First-principles data

the reaction TaNF* → TaF* + N* on N-terminated ε-TaN(10-11) was studied in harmonic transition-state theory on optB88-vdW//rev-vdW-DF2 (remark: the same calculation in rev-vdW-DF2 missed its lab check on barriers; the saddle has no imaginary mode on a rigid slab), where its log10 of the forward rate coefficient in s⁻¹ at 200 °C equals -0.8, its log10 of the forward rate coefficient in s⁻¹ at 300 °C equals 1.6, its log10 of the forward rate coefficient in s⁻¹ at 400 °C equals 3.3 and its log10 of the reverse rate constant in s⁻¹ at 300 °C, per site at unit coverages equals 8.9.